Within HSE06 hybrid DFT, C16H12CdN6O4 (C2/c, no. 15) is found to have a computed E_g (direct) of 3.14 eV and a computed band gap in the presence of spin-orbit coupling of 3.14 eV.
RbCaICl2 (P4/mmm, no. 123) was studied in HSE06 hybrid DFT, where its computed E_g (direct) equals 5.69 eV, its computed band gap in the presence of spin-orbit coupling equals 5.35 eV and its computed smallest same-k valence-to-conduction gap with SOC equals 5.43 eV.
Within HSE06 hybrid DFT, LaCrReO6 (P-31c) is found to have a computed E_g (direct) of 1.48 eV.
Within HSE06 hybrid DFT, Sr2Mn2O5 (P4/mmm, no. 123) is found to have a computed E_g (direct) of 1.95 eV.